DFT results

BaTaN2 (space group No. 64) by hybrid DFT (HSE06) -> computed min. direct gap 0.56 eV, computed fundamental gap including spin–orbit effects 0.39 eV, computed min. direct gap (incl. SOC) 0.55 eV
Zn3MoN4 (space group No. 31) by hybrid DFT (HSE06) -> computed min. direct gap 3.56 eV, computed fundamental gap including spin–orbit effects 3.28 eV
Ba3SmRhO6 (space group No. 167) by hybrid DFT (HSE06) (remark: 4f levels left out) -> computed min. direct gap 3.79 eV
C16H12N2O3 (space group No. 2) by hybrid DFT (HSE06) -> computed min. direct gap 3.22 eV, computed fundamental gap including spin–orbit effects 3.16 eV